compound; symmetry; theory; result
Tl2I3Br; P21/m; r2SCAN, of the electrons alone, at long wavelengths; "birefringence 0.872; refractive index 2.553"
CaFe2Si2; No. 139; DFT (PBEsol); calculated band gap 0.0 eV